Calculated properties

Q: What does DFT-PBEsol give for Zr₂NbC (P6₃/mmc, No. 194)?
A: The formation energy is -0.3 eV per atom.

Q: What does revPBE give for TaP (tantalum phosphide) (P6̄m2, No. 187) (remark: doubtful: it includes the strain energy of another functional's geometry)?
A: The formation energy is -0.9 eV per atom.

In the lab, HgTe (F-43m) shows a formation enthalpy of -33.9 kJ/mol (298 K).
Task: estimate the DFT (LDA) result for wurtzite mercury telluride.
Answer: formation energy -0.1 eV per atom

Task: estimate the DFT-r2SCAN result for Al₃NAs₂ (P3m1, No. 156).
Answer: formation energy -0.6 eV per atom